Computed values

* AbbA BaaB AbbA BaaB-stacked 4-layer GaSe, site order: bottom to top, uppercase = anion: rev-vdW-DF2 (remark: not checked against measurements) lattice const. (fixed to the 1L value) 3.783 Å, electrostatic potential of the top vacuum region relative to the bottom one 0.0 mV, out-of-plane polarization P_2D (positive upward) 0.000 pC/m